Calculated properties

Compound	Functional	Remark	Energy of the substitutional Sb above the most stable state of Sb there [eV]	Energy of the pair of substitutional Sb and a vacancy on Rh sites above the most stable state of Sb there [eV]
antimony diffusion in the Rh lattice	RPBE	the same calculation in r2SCAN missed its lab check	0.00	1.30